Computed values

Formula, Space group, Case, Method, Remark, Result, expt.
(010)-oriented AsGa4N3 surface, Cm, d_slab = 6.7 Å, r²SCAN, -, electron affinity χ 4.07 eV, -
Ca2Pd2Sr, P4/mbm, -, HSE06, -, average DOS within approximately ±0.4 eV of the Fermi level 0.367 states/eV per atom, -
(110)-oriented FeV2W surface, Fm-3m, d_slab = 6.2 Å, GGA-PBEsol, doubtful, average DOS within approximately ±0.2 eV of the Fermi level 1.098 states/eV per atom; degree of spin polarisation around E_F -7.19 %; maximum atom-resolved spin moment 1.519 μB, -
LaRh4Si4Sm, Cmmm, -, GGA-PBEsol, -, average DOS within approximately ±0.4 eV of the Fermi level 1.155 states/eV per atom; degree of spin polarisation around E_F 60.82 %, -
Mg6O8Ti, Fm-3m, -, LDA, -, calculated maximum gap around the Fermi energy 3.619 eV; calculated occupied-unoccupied gap 3.619 eV, -
CaCu2GeS4, I-42m, "(100) surface, 11.6 Å film", GGA-PBEsol, -, electron affinity χ 3.74 eV, -
Pd14SbSn, P4/mmm, "neutral antisite Sn on the Pd sublattice (site 4 of 5), cell size N_atoms = 32", r²SCAN, -, mean outward displacement of first-shell atoms from the defect site 0.011 Å; largest displacement of a host atom 0.026 Å, -
Al10Co4IrNi3Pt2, Cm, -, GGA-PBEsol, -, average distance from Ni to its 8 nearest neighbors 2.490 Å; average distance from Ir to its 8 nearest neighbors 2.569 Å, -
Pt3SSe3Te2, Cm, "Sb replacing Te (site 2 of 2), sublattice concentration 1/12", r2SCAN+D3(BJ), -, average DOS within approximately ±0.4 eV of the Fermi level 0.212 states/eV per atom, -
CoY2Zn, P4/mmm, -, BLYP, -, net spin moment 0.11 μ_B/atom, -
Bi2Cs2K2Zn, R-3m, -, GGA-PBEsol, -, mass density 4.110 g/cc; mean nearest-neighbor separation 3.193 Å; lattice parameter a 6.326 Å; c 28.93 Å; mean Bi NN distance 2.557 Å, -
cubic zinc peroxide, -, -, HSE06, -, lattice parameter a 4.885 Å, "a = 4.871 Å (cubic, X-ray diffraction)"
Cs2OsCl5Br, I4mm, "S substituting for Br, 1 in 4", GGA-PBEsol, -, ΔE_sub 1.14 eV, -
CaPd4P2, P42/mnm, -, GGA-PBEsol, -, E_form -0.80 eV per atom, -
Hf4N5, I4/m, "neutral vacant N site (5-fold site), cell size N_atoms = 36", GAM, -, average DOS within approximately ±0.4 eV of the Fermi level 0.211 states/eV per atom, -
Cr2O4Ti, C2/c, "neutral vacant Ti site, cell size N_atoms = 28", PBEsol+DMFT, -, largest long-lived d-shell local moment in the paramagnetic state 3.847 μB; largest instantaneous d-shell moment m_inst 3.917 μB, -